First-principles data

crystal  symmetry  case  functional  result
RbMg4P2Sb  P4/mmm  -  r²SCAN  computed band gap 1.3 eV
stannite copper magnesium tin selenide  -  -  HISS  computed smallest direct gap 1.374 eV
PtAu2Cu4  I4/mmm  -  vdW-DF-cx  density of states within about 0.2 eV of the Fermi level 0.316 states/eV per atom
L21 NbCo$_{2}$Al  -  +3% [001]/[110] shear strain  r²SCAN  mean distance to the nearest neighbour 2.531 Å; shortest distance from Al to its first shell of neighbours 2.529 Å; longest distance from Al to its first shell of neighbours 2.611 Å